Formula, System, Theory, Remark, Result
amorphous SiO2 with 4.1 F per nm², "ligand transfer F* + Al(CH3)3 → CH3* + AlF(CH3)2, which hands CH3 to a top Si atom (originally bonded to 3 O and 1 F), 1.45 nm² cell", transition-state theory on rev-vdW-DF2//r2SCAN+rVV10, r2SCAN+rVV10 missed its lab check on barriers; one patch of a glass that a learned potential made, "log10 of the gas-surface reaction rate per open site in s⁻¹ at 1 Torr and 150 °C, gas phase as the initial state -6.1; log10 of the gas-surface reaction rate per open site in s⁻¹ at 1 Torr and 250 °C, gas phase as the initial state -5.1; log10 of the gas-surface reaction rate per open site in s⁻¹ at 1 Torr and 350 °C, gas phase as the initial state -4.4; log10(k/s⁻¹) from the adsorbed state at 150 °C 0.0; log10(k/s⁻¹) from the adsorbed state at 250 °C 2.0; log10(k/s⁻¹) from the adsorbed state at 350 °C 3.4"
"Si(100)-(2×1), with one F on each dimer atom", "etch step (*Si)2(*SiF)SiF + CF2(g) → (*Si)2SiF-CF2-*SiF (CF2 inserting into the Si-Si dimer bond), 1.18 nm² cell", transition-state theory on r2SCAN+rVV10, this method missed its lab check on barriers; a barrierless path may exist, log10 of the elementary-step rate per free surface site in s⁻¹ from the gas at p = 1 Torr and T = 25 °C 3.2; log10 of the elementary-step rate per free surface site in s⁻¹ from the gas at p = 1 Torr and T = 250 °C 2.6; log10 of the elementary-step rate per free surface site in s⁻¹ from the gas at p = 1 Torr and T = 600 °C 2.4; log10(k/s⁻¹) for barrier crossing from the adsorbed state at 25 °C 8.7; log10(k/s⁻¹) for barrier crossing from the adsorbed state at 250 °C 10.3; log10(k/s⁻¹) for barrier crossing from the adsorbed state at 600 °C 11.1
otherwise hydrogen-covered silicon (001)-(2×1) surface, "reaction Ge2H6(g) → Ge2H5* + H* (dissociative adsorption) at the two atoms of one dimer (bare Ge and bare Ge), 2.36 nm² surface cell", transition-state theory on ωB97M-V//r2SCAN+rVV10, r2SCAN+rVV10 missed its lab check on barriers, "common logarithm of the barrier-crossing frequency per free site, in s⁻¹, from the gas at 1 Torr and 400 °C 0.4; common logarithm of the barrier-crossing frequency per free site, in s⁻¹, from the gas at 1 Torr and 600 °C 0.7; common logarithm of the barrier-crossing frequency per free site, in s⁻¹, from the gas at 1 Torr and 800 °C 0.9; common logarithm of the barrier-crossing frequency per free site, in s⁻¹, from the gas at 1 Torr and 1000 °C 1.1; log10(k/s⁻¹) from the adsorbed state at 400 °C 7.1; log10(k/s⁻¹) from the adsorbed state at 600 °C 8.3"
otherwise chlorine-covered germanium (001)-(2×1) surface, "reaction SiH2Cl2(g) → SiHCl2* + H* (dissociative adsorption) at the two atoms of one dimer (bare Ge and bare Ge), 2.56 nm² surface cell", transition-state theory on r2SCAN+rVV10, this method missed its lab check on barriers, "common logarithm of the barrier-crossing frequency per free site, in s⁻¹, from the gas at 1 Torr and 300 °C 0.1; common logarithm of the barrier-crossing frequency per free site, in s⁻¹, from the gas at 1 Torr and 400 °C 0.2; common logarithm of the barrier-crossing frequency per free site, in s⁻¹, from the gas at 1 Torr and 500 °C 0.4; log10(k/s⁻¹) from the adsorbed state at 300 °C 5.6; log10(k/s⁻¹) from the adsorbed state at 400 °C 6.6; log10(k/s⁻¹) from the adsorbed state at 500 °C 7.3"